1. C9H8BrNS (P-1), at 0.5 GPa: HSE06+BSE (remark: doubtful: the cells may differ in a second way, such as a distortion that only some of them made, so their differences needn't come from the stated change) binding energy of the lowest direct exciton 2.007 eV, energy of the lowest bright exciton 2.347 eV
2. Cr2TiVN4 (Cm), on the lattice of Cr2TiNbN4: DFT-PBEsol density of states within about 0.4 eV of the Fermi level 0.456 states/eV per atom, largest spin moment on one atom 2.164 μB